DFT results

molybdenum in Im-3m, decohesion at a (100) layer of phosphorus atoms substituting for molybdenum, phosphorus sheet concentration 2.52/nm², equivalent to 1 in every 4 primitive planar cells, neutral supercell, split at an interlayer distance of 1.58 Å | r2SCAN (remark: this method missed its lab check; r2SCAN probably overstates the clean faces' magnetism) | segregation energy per P atom from the bulk to the relaxed fracture surface (negative for an embrittler): -2.24 eV | relative change in relaxed W_sep vs. the pure crystal: -13.3 %